First-principles data

crystal; space group; case; method; remark; result
gaseous MoCl2(NCMe); -; name: (acetonitrile)dichloromolybdenum; G0W0@ωB97X-D3(BJ)//ωB97X-D3(BJ); not checked against measurements; "binding energy of occupied level 7, counted from the highest, with levels of like energy grouped 12.5 eV; binding energy of occupied level 8, counted from the highest, with levels of like energy grouped 13.2 eV; binding energy of occupied level 9, counted from the highest, with levels of like energy grouped 13.5 eV; binding energy of occupied level 10, counted from the highest, with levels of like energy grouped 13.7 eV; binding energy of occupied level 11, counted from the highest, with levels of like energy grouped 14.6 eV; binding energy of occupied level 12, counted from the highest, with levels of like energy grouped 15.9 eV"
HfF4(100); -; ligand transfer F* + Ga(CH3)3 → CH3* + GaF(CH3)2, which hands CH3 to a top Hf atom (originally bonded to 6 F), 1.52 nm² surface cell; transition-state theory on r2SCAN+rVV10; "this method missed its lab check on barriers; a lower path may exist; the products lie above the transition state"; "log10 of the first-order rate constant in s⁻¹ for reaction of the adsorbed reactant at 150 °C 10.4; log10 of the first-order rate constant in s⁻¹ for reaction of the adsorbed reactant at 250 °C 10.8; log10 of the first-order rate constant in s⁻¹ for reaction of the adsorbed reactant at 350 °C 11.0"
amorphous InGaZnO_x (In/Ga/Zn molar ratio 2/3/1); -; "O atom (of a hydroxyl; neighbours Ga at 1.91 Å (which has 4 O), In at 2.25 Å (5 O), Zn at 2.45 Å (5 O); H at 0.982 Å; 0.98 Å from the defect) at interstitial H (charge +1; as a hydroxyl; nearest metals Ga at 2.5 Å, In at 2.7 Å, In at 2.9 Å, Zn at 3.1 Å and Ga at 3.1 Å), 1 eV broadening, energies calibrated against the measured ZnO peak"; r2SCAN with half a core hole; "not checked against measurements; a learned potential made the glass"; height of the only peak in the O K-edge absorption cross-section 1.46 Mb
tetragonal Mo2N (dimolybdenum nitride); I41/amd; freestanding NW (wire axis ∥ [100], D = 0.93 nm), wire stoichiometry Mo16N8, 24 atoms in the 1D unit cell, temperature 300 K, axial current flow; PBEsol on rescaled r2SCAN geometries; not checked against measurements; "ballistic-limit conductance (chemical potential shift Δμ = -0.2 eV) 6.65 G₀; ballistic-limit conductance (chemical potential shift Δμ = -0.1 eV) 5.28 G₀; ballistic-limit conductance (chemical potential shift Δμ = +0.1 eV) 6.15 G₀; ballistic-limit conductance (chemical potential shift Δμ = +0.2 eV) 3.93 G₀"
Al–As bond scission in Al(OH)2(H2O)-AsH2, a molecular model of AlAs, via acidic hydrolysis with H3O⁺ in water; -; explicit solvation +3 H2O, 1 M etchant, an alternative to the best path found, hydrolysis mechanism; PBE0-D3(BJ)/SMD//B3LYP-D4; "this method missed its lab check; the metal has fewer neighbors than in many solids, so may react far more easily than its film; the metal may hold too few waters; ωB97M-V's barriers on metals are below measured ones"; overall free-energy barrier ΔG‡ (25 °C, largest climb from the reactants or any earlier minimum) 43.2 kJ mol⁻¹
one Zr atom filling a monovacancy 1.9 Å beneath the Pd(100) surface; -; -; rev-vdW-DF2; -; "signed vertical distance of Zr above the clean slab's top atoms -1.82 Å; off-center displacement of Zr 0.11 Å; Zr–Pd NN distance 2.73 Å; net charge on zirconium (Bader partitioning) 1.72 e; greatest distance moved by a host atom 0.08 Å"
cubic gallium arsenide; -; defect pair of a Si dopant on an As site and a Sn dopant on a Ga site, global-minimum configuration found for each charge state; DD-r2SCAN; -; "V_rel (q = 0) 9.7 Å³; formation energy sensitivity to equibiaxial tensile strain in the (001) plane for the defect with charge 0, ∂E_form/∂ε -52 meV/%; dE_f/dε for uniaxial stress ∥ [110] (ε > 0 in tension, q = 0, min. over orientations) -26 meV/%; rate of change of the formation energy with uniaxial-stress tensile strain along [110], q = 0, highest value over orientations -25 meV/%"
Ga-Zn-O in the amorphous phase (Ga:Zn at. ratio 1:5); -; "Zn atom (bonded to 4 O; 3.68 Å from the defect) at interstitial H (charge -1; as H on metal; nearest metals Zn at 1.6 Å, Zn at 1.7 Å, Zn at 2.5 Å, Zn at 3.0 Å and Ga at 3.0 Å)"; HSE06 on r2SCAN geometries; "such values missed their lab check; a learned potential made the glass; usually not the lowest form at this charge; includes a lasting rearrangement of the glass"; ⁶⁷Zn quadrupole coupling constant (C_Q) -36.1 MHz
IrAl(110)/w-ZnO(0001)/IrAl(110) heterostructure under short-circuit boundary conditions; -; 8 cation planes in the film, lattice mismatch taken up by straining the CsCl-type IrAl, sharp-interface monodomain model; r2SCAN+rVV10; "not checked against measurements; the electrode is strained by up to 6.5%; an electrode reconstructed; a band edge is near the Fermi level in r2SCAN+rVV10, so carriers may spill into the film"; internal electric field along the film normal (positive along the polarization) 2.1 MV/cm
hexagonal Os (osmium); P63/mmc; Pd impurity; PBEsol on r2SCAN geometries; the same calculation in r2SCAN missed its lab check on differences between solutes; Q_vac (equilibrium, from the most stable site) 6.35 eV
amorphous In-Ga oxide (In:Ga = 2:1); -; O atom (bonded to 2 In and 2 Ga at 1.88 to 2.21 Å), defect-free, quenched sample 3; r²SCAN; "such values missed their lab check; a learned potential made the glass"; "nuclear quadrupole coupling constant C_Q of ¹⁷O -2.46 MHz; asymmetry ηQ of the quadrupole coupling tensor 0.35"
wet-etch step in which aqueous HF2⁻ breaks the Ge-O bond of the GeO2 cluster model Ge(OH)3-OGe(OH)3; -; 2 additional explicit H₂O, etchant at 1 mol L⁻¹, associative reaction path; r2SCAN-D4/SMD//B3LYP-D4; "this method missed its lab check; the change with temperature is unreliable"; common logarithm of the transition-state theory (TST) rate per bond per second in 1 molar etchant at 80 °C 11.1
reaction Al(CH3CH(CH2)CH3)(Me-amd)* → Al(Me-amd)* + CH3CH(CH2)CH3* on Al/Cu-terminated θ-CuAl2(101); -; Me-amd: N,N'-dimethylacetamidinate; r2SCAN+rVV10//rev-vdW-DF2; the same calculation in rev-vdW-DF2 missed its lab check; forward activation barrier from the adsorbed reactant 0.61 eV
clean Ge(111)-2×2 with adatoms; -; "reaction GaCl3(g) → GaCl2* + Cl* (dissociative adsorption; GaCl2 goes to the Ge rest atom and Cl to the Ge adatom) at an adatom and the nearest rest atom (bare Ge and bare Ge), 1.66 nm² cell"; HSE06-D3(BJ)//r2SCAN+rVV10; r2SCAN+rVV10 missed its lab check on barriers; "activation energy with respect to the adsorbed reactant 0.33 eV; saddle-point energy relative to the separated reactants -1.69 eV; reverse reaction barrier 0.05 eV"
cubic GaP (gallium phosphide); F-43m; Zn interstitial at the Ga-core 30° Shockley partial dislocation, Burgers vector 1/6⟨112⟩, line along ⟨110⟩, glide plane (111), core structure: glide set, with its core atoms paired along the line, one defect per 15.4 Å of line; r²SCAN; this method missed its lab check in Si; "defect–dislocation binding energy at midgap EF, q = 0 at the core and q = +2 in the bulk, positive for attraction 1.59 eV; dislocation binding energy of the defect with charge +2, positive if attractive 1.38 eV; dislocation binding energy of the defect with charge +1, positive if attractive 1.39 eV; dislocation binding energy of the defect with charge 0, positive if attractive 1.65 eV"
Co at the Σ = 17 (410)[001] symmetric tilt boundary in face-centered cubic Cu; -; Cu-site substitution, solute areal density 1.26 nm⁻²; r2SCAN + Landauer transport; "this method missed its lab check on pure metals' clean boundaries; the functionals differ widely on the added resistance; what a magnetic solute adds depends strongly on the functional; may not be converged"; "AR_↑ 0.257 fΩ m²; AR_↓ 0.284 fΩ m²"